Formula	Space group	Functional	Calculated E_gap [eV]	measured
1T-HfS2	P-3m1	vdW-DF3-opt1	0.8	band gap = 1.96 eV (indirect)